First-principles data

MnAuCuAl intermetallic (space group F-43m), (110) face, 4.3 Å film by LDA => net moment 1.06 μB per atom
UBiTe (space group P4/nmm), (100) surface, 10.9 Å film by LDA => net moment 0.86 μB per atom
TiTaMnIr intermetallic (space group F-43m) by PBEsol (remark: doubtful) => net moment 0.00 μB per atom
Y2V2O7 (space group C2/m), (110) surface, 5.3 Å film by r²SCAN+D3(BJ) => net moment 0.18 μB per atom
cobalt gallium germanide (Co6Ga5Ge) (space group Cmmm), (010) face, 18.1 Å film by PBEsol => net moment 0.06 μB per atom
uranium iron silicide (UFe2Si2) (space group I4/mmm), (100) face, 3.9 Å film by PBEsol => net moment 0.00 μB per atom
Co2Ni2CuRu2 intermetallic (space group Pm) by PBEsol => net moment 0.31 μB per atom
VRb2F2Cl4(110) surface (space group C2/m), 16.8 Å film by PBEsol => net moment 0.11 μB per atom
FeRhPdZn intermetallic (space group F-43m), (110) face, 8.4 Å film by r²SCAN+rVV10 => net moment 1.03 μB per atom
CoCdOS, thin film exposing the (100) face, about 11 Å thick (on the ordered crystal's own axes), with Pb for the outermost Cd by r²SCAN (remark: doubtful: the cells may differ in a second way, such as a distortion that only some of them made, so their differences needn't come from the stated change) => net moment 0.52 μB per atom
rubidium rhenium iodide (Rb2ReI6) (space group Fm-3m) by HSE12 (remark: not the ground state) => net moment 0.33 μB per atom
KGeVCl6 (space group P312), (11-20) surface, 9.8 Å film by PBEsol => net moment 0.22 μB per atom
barium calcium ruthenium oxide (Ba2CaRuO6) (space group Fm-3m) by r²SCAN (remark: not the ground state) => net moment 0.20 μB per atom
vanadium hafnium molybdenum oxide (V2HfMoO8) (space group Cmm2) by LDA => net moment 0.18 μB per atom
Ag3Rh3Co6Al4 intermetallic (space group Cm) by r²SCAN => net moment 0.69 μB per atom
vanadium manganese tin silicide (V2MnSn5Si) (space group C2) by PBEsol => net moment 0.13 μB per atom